We ran PBE on monoclinic ordered Ba1.5Sr0.5OI2 (space group Cm) and found that its mean interatomic distance between strontium and its 2 nearest neighbouring atoms is 2.394 Å and its mean interatomic distance between barium and its 2 nearest neighbouring atoms is 2.557 Å.